Simulation summary

Formula & Case & Method & Remark & (+1/0) charge transition level above the VBM of In$_{0.5}$Ga$_{0.5}$As [eV] & (+1/-1) charge transition level above the VBM of In$_{0.5}$Ga$_{0.5}$As [eV] & (0/-1) charge transition level above the VBM of In$_{0.5}$Ga$_{0.5}$As [eV] \\
\hline
vacancy on an O site with F incorporated, near the interface of Al$_2$O$_3$ on In$_{0.5}$Ga$_{0.5}$As(001) with As termination & a-Al$_2$O$_3$ region, 1.8 Å from interface 1 (top face of As-terminated In$_{0.5}$Ga$_{0.5}$As(001) facing Al$_2$O$_3$) & r2SCAN & one site in one model; one charge is only metastable; the glass itself may hold the carrier; the same calculation in HSE06 missed its lab check & 0.22 & 0.27 & 0.31 \\